First-principles data

## MnCo10B3 (Fm-3m), (111) surface
r2SCAN meta-GGA results
adsorption energy of whole H2O in r2SCAN: -0.65 eV

## tetragonal Ag4Ga (121) (I4/m)
r2SCAN meta-GGA results
adsorption energy of whole H2O in r2SCAN: -0.27 eV